Calculated properties

compound & symmetry & system & method & remark & result \\
\hline
tetragonal (P42/nmc) HfO2 with La on 6.25% of the cation sites and compensating vacancies on 1.56% of the O sites, with the dopants filling adjacent cation planes in turn, normal to the polar phase's b axis & - & stress-free, Hf30La2O63 cell & r2SCAN+rVV10 & the tetragonal cell is distorted, and is tetragonal only on average & density 10.223 g/cm³; effective polar phonon frequency 242 cm-1 \\
P42/nmc-phase Hf0.5Zr0.5O2 whose cation sites are 3.12% La and whose anion sites are 1.56% H & - & stress-free, one quasi-random Zr16Hf15LaO63H cell & r2SCAN+rVV10 & - & density 8.146 g/cm³; effective polar phonon frequency 183 cm-1 \\
polar orthorhombic (Pca21) HfO2 with Sc on 9.38% of the cation sites and V on 9.38% of the cation sites & - & stress-free, one quasi-random Hf26Sc3V3O64 cell & r2SCAN+rVV10 & - & density 9.375 g/cm³; effective polar phonon frequency 266 cm-1 \\
Mo & Im-3m & Ru randomly substituted for Mo, 3.0 per 100 lattice sites & DFT (PBEsol) & - & density 10.5 g/cm³; volume change from the perfect crystal with as many sites (uncertain by 0.5 points or more) -0.3 % \\
lutetium-doped tetragonal HfO2 (space group P42/nmc) with Lu on 6.25% of its cation sites and compensating vacancies on 1.56% of its O sites & - & clamped to the polar phase's (111) plane at +2% biaxial strain, in its own lowest orientation, one quasi-random Hf30Lu2O63 cell & r2SCAN+rVV10 & the tetragonal cell is distorted, and is tetragonal only on average & density 10.357 g/cm³; effective polar phonon frequency 253 cm-1 \\
solid Cr(C8H11N)(CO)3 (C8H11N has SMILES CN(C)c1ccccc1) & - & molecular crystal, space group P-1, 4 formula units per primitive cell & rev-vdW-DF2 & - & density 1.567 g/cm³; lowest optical phonon wavenumber at Γ 26 cm-1 \\